Simulation summary

rhombohedral perovskite BiAlO₃ | DFT (LDA) (remark: doubtful: it includes the strain energy of another functional's geometry) | formation energy from the elements: -2.5 eV per atom
rhombohedral Ga₆AlP₃Sb₄ (space group R3m) | DFT (r2SCAN) | formation energy from the elements: -0.3 eV per atom
rhombohedral Y₂OSeF₂ (space group R-3m) | SevenNet-l3i5 (machine-learned potential) | formation energy from the elements: -3.4 eV per atom
MgGa2Al2 (space group I4/mmm) | r2SCAN+SOC | formation energy from the elements: 0.0 eV per atom
tetragonal AgAl₄Si (space group P4/mmm) | SCAN+rVV10 | formation energy from the elements: 0.0 eV per atom
orthorhombic Hf₃TiSn₂ (space group Fmm2) | OFR2 | formation energy from the elements: -0.3 eV per atom
tetragonal Hg₅Cu (space group P4/mmm) | PET-MAD-S 1.6 (machine-learned potential) | formation energy from the elements: 0.1 eV per atom
rhombohedral GaAl₂BSb₄ (space group R3m) | DFT (LDA) | formation energy from the elements: 0.1 eV per atom
tetragonal TaPd₆Sn (space group P4/mmm) | WC (remark: doubtful: it includes the strain energy of another functional's geometry) | formation energy from the elements: -0.5 eV per atom
monoclinic NbTiSi₄ (space group C2/m) | r2SCAN+SOC (remark: doubtful: it includes the strain energy of another functional's geometry) | formation energy from the elements: -0.4 eV per atom
hexagonal Sc₂AlN (space group P6₃/mmc) | N12 | formation energy from the elements: -1.1 eV per atom
trigonal K₃Lu₃SeS₅ (space group P31m) | PET-MAD-S 1.6 (machine-learned potential) | formation energy from the elements: -2.1 eV per atom
rhombohedral KHSe (space group R3m) | PET-OMAD-S (machine-learned potential) | formation energy from the elements: -0.7 eV per atom; vs observed: KHSe (R-3m): formation enthalpy -0.518 eV/atom
rhombohedral Ga₄NP₂Bi (space group R3m) | rMS-RPBEl | formation energy from the elements: 0.0 eV per atom
tetragonal Tl₂SrSnTe₄ (space group I-42m) | DFT-PBEsol | formation energy from the elements: -0.6 eV per atom
ZrAgPdAl (space group F-43m) | DFT (r2SCAN) | formation energy from the elements: -0.5 eV per atom
monoclinic MgZn₂CdTe₄ (space group Pm) | DFT-PBEsol | formation energy from the elements: -0.5 eV per atom
rhombohedral GeSbTe₃ (space group R-3) | rVV10 | formation energy from the elements: -0.1 eV per atom
rhombohedral BaMg₂P₂O₈ (space group R-3) | r2SCAN+D3(BJ)-ATM | formation energy from the elements: -3.0 eV per atom
ZrNb3C2P2 (space group P3m1) | BEEF-vdW (remark: doubtful: it includes the strain energy of another functional's geometry) | formation energy from the elements: -0.9 eV per atom
monoclinic YMoN₃ (space group P2₁/m) | revTPSS (remark: doubtful: it includes the strain energy of another functional's geometry) | formation energy from the elements: -0.9 eV per atom
trigonal LaAgCdSb₂ (space group P3m1) | LAK (remark: doubtful: it includes the strain energy of another functional's geometry) | formation energy from the elements: -0.6 eV per atom
monoclinic Mg₂CuN₂ (space group C2/m) | DFT-PBEsol | formation energy from the elements: -0.3 eV per atom
orthorhombic CoNiAgIr (space group Pmm2) | optB88-vdW (remark: doubtful: it includes the strain energy of another functional's geometry) | formation energy from the elements: 0.3 eV per atom
triclinic BaBiO₃ (space group P-1) | SevenNet-l3i5 (machine-learned potential) | formation energy from the elements: -1.8 eV per atom
tetragonal Fe₂AlGe (space group P4/mmm) | DFT (r2SCAN) | formation energy from the elements: 0.0 eV per atom
tetragonal WRu₂Zn (space group P4/mmm) | hybrid DFT (HSE06) | formation energy from the elements: -0.2 eV per atom
orthorhombic TaNb₂ (space group Cmmm) | DFT-PBEsol | formation energy from the elements: 0.0 eV per atom
orthorhombic Mg₂TeO₅ (space group Cmcm) | hybrid DFT (HSE06) | formation energy from the elements: -1.9 eV per atom
rhombohedral Sn₄HgSeTe₄ (space group R3m) | r2SCAN+rVV10 | formation energy from the elements: -0.3 eV per atom
RbCaSbCl6 (space group P312) | MACE-MPA-0+D3(BJ) (machine-learned potential) | formation energy from the elements: -1.9 eV per atom
rhombohedral Hf₂SnN (space group R3m) | LDA+SOC (remark: doubtful: it includes the strain energy of another functional's geometry) | formation energy from the elements: -1.3 eV per atom